crystal	system	method	remark	interatomic distance from the attacked Ti center to the leaving-group O [angstrom]	distance between the attacked Ti and the N of the molecule [angstrom]	distance of the transferred hydrogen atom from the molecule's nitrogen atom [angstrom]	O···H distance (leaving atom to transferred atom) [angstrom]
TiO2 (amorphous)	reaction Ti-O + NH3 → Ti-NH2 + H-O of one molecule with one Ti-O bond, at one 1.79 Å bond picked for a low product, with the attacked Ti bonded to 5 O, and the leaving O to 2 Ti at an angle of 138° to the bond, with the molecule beside it, before it reacts	r2SCAN+rVV10	a learned potential made the glass; other bonds change too	1.80	2.17	1.02	3.61